Calculated properties

Ca$_{2}$Cu$_{6}$Pt$_{7}$AuO$_{24}$ (space group P$\bar{1}$, triclinic), element: O
functional: r²SCAN+U
oxygen binding energy (weakest-bound atom): 1.40 eV
negative of the relaxation volume of the lowest-energy O vacancy: 3.4 Å^3
net magnetic moment of the cell with one O atom removed relative to the pristine cell: 0.00 μ_B